Computed values

| compound | system | method | remark | result |
|---|---|---|---|---|
| a-Si3N4 slab terminated by NH2 (4.3 nm⁻²) and NH (4.3 nm⁻²) | reaction [C4H7O2]* + HfCl4 → Cl* + [C4H7O2]HfCl3 at a full inhibitor layer of butanoic acid (bound by nPrCOOH + NH2* → C4H7O2* + NH3; 4.3 per nm²), 10 Pa gas pressure, 1.16 nm² cell | transition-state theory on HSE06-D3(BJ)//r2SCAN+rVV10 | not checked against measurements; a higher saddle may lie on the way; an unconfirmed saddle; its edge-sharing tetrahedra may be unusually reactive; one patch of a glass that a learned potential made; the separated products may be too high; the slab has a lower form; with estimated vibrations | log10(r_net / s⁻¹) per site at 150 °C, competing reactions neglected -24.8; log10(r_net / s⁻¹) per site at 250 °C, competing reactions neglected -19.4; log10(r_net / s⁻¹) per site at 350 °C, competing reactions neglected -16.6 |
| amorphous SiO2 film surface with an areal OH density of 4.1/nm² | reaction O-H* + Ru(tmm)(CO)3 → O-Ru(CO)3(tmm·H)* (Ru(tmm)(CO)3 = tricarbonyl(trimethylenemethane)ruthenium) at a full inhibitor layer of tris(dimethylamino)(methyl)silane (bound by SiMe(NMe2)3 + H* → SiC5H15N2* + C2H7N; 1.4 per nm²), 10 Pa gas pressure, 1.45 nm² cell | transition-state theory on optB88-vdW//r2SCAN+rVV10 | not checked against measurements; from a constrained structure, not a true saddle; one patch of a glass that a learned potential made; the product can fall back, so it assumes a further step that takes 1 s; the slab has a lower form; with estimated vibrations | log10(r_net / s⁻¹) per site at 150 °C, competing reactions neglected -10.1; log10(r_net / s⁻¹) per site at 250 °C, competing reactions neglected -10.9; log10(r_net / s⁻¹) per site at 350 °C, competing reactions neglected -11.4 |
| clean (0001) surface of ruthenium | reaction [C4H9S]* + Hf(OiPr)4 → OiPr* + [C4H9S]Hf(OiPr)3 (Hf(OiPr)4 = tetraisopropoxohafnium) at a full inhibitor layer of butanethiol (bound by BuSH → C4H9S* + ½ H2; 5.7 per nm²), 10 Pa gas pressure, 1.57 nm² cell | transition-state theory on r2SCAN+rVV10 | not checked against measurements; a structure isn't fully relaxed; a surface atom is drawn up, over an unknown barrier; an inhibitor lifts off the surface, over an unknown barrier; from a constrained structure, not a true saddle; the final products' energy is unknown; with estimated vibrations | log10(r_net / s⁻¹) per site at 150 °C, competing reactions neglected -76.9; log10(r_net / s⁻¹) per site at 250 °C, competing reactions neglected -63.1; log10(r_net / s⁻¹) per site at 350 °C, competing reactions neglected -53.7 |
| amorphous Al2O3 film surface with an areal OH density of 7.2/nm² | reaction O-H* + Hf(OtBu)4 → O-Hf(OtBu)3* + tBuOH (Hf(OtBu)4 = tetrakis(tert-butoxo)hafnium), 10 Pa gas pressure, 2.22 nm² cell | transition-state theory on HSE06-D3(BJ)//r2SCAN+rVV10 | r2SCAN+rVV10 missed its lab check on sticking probabilities; an approximate top, which may be no true saddle; includes a surface proton's move; one patch of a glass that a learned potential made; other bonds change too; the slab has a lower form | log10(r_net / s⁻¹) per site at 150 °C, competing reactions neglected 4.1; log10(r_net / s⁻¹) per site at 250 °C, competing reactions neglected 4.0; log10(r_net / s⁻¹) per site at 350 °C, competing reactions neglected 4.0; log10(r_net / s⁻¹) per site at 450 °C, competing reactions neglected 3.7 |